DFT results

- Al<sub>3</sub>Ir<sub>2</sub>Ca<sub>2</sub> (space group C2/m, No. 12): DFT (PBEsol) lowest optical phonon at the zone centre (negative if imaginary) 79.81 cm⁻¹
- AgNiCaGe (space group P4/nmm, No. 129): PET-OMat-S (machine-learned potential) lowest optical phonon at the zone centre (negative if imaginary) 30.06 cm⁻¹
- HgCd<sub>2</sub>SSe<sub>2</sub> (space group Cmc2<sub>1</sub>, No. 36): DFT (PBEsol) lowest optical phonon at the zone centre (negative if imaginary) 27.76 cm⁻¹
- CuAuRb<sub>2</sub>Te<sub>2</sub> (space group C2/m, No. 12): DFT (PBEsol) lowest optical phonon at the zone centre (negative if imaginary) 14.67 cm⁻¹
- NiPtHf<sub>2</sub>Si<sub>2</sub> (space group R3m, No. 160): DFT (PBEsol) lowest optical phonon at the zone centre (negative if imaginary) 90.94 cm⁻¹
- Bi<sub>5</sub>Ga<sub>2</sub>Ba<sub>5</sub> (space group C2/m, No. 12): PET-OMAD-S (machine-learned potential) lowest optical phonon at the zone centre (negative if imaginary) 33.74 cm⁻¹
- Cu<sub>5</sub>Pd<sub>7</sub> (space group C2/m, No. 12): DFT (PBEsol) lowest optical phonon at the zone centre (negative if imaginary) 56.93 cm⁻¹
- RuMn<sub>4</sub>Hf<sub>5</sub> (space group P4/mmm, No. 123): DFT (PBEsol) lowest optical phonon at the zone centre (negative if imaginary) 41.97 cm⁻¹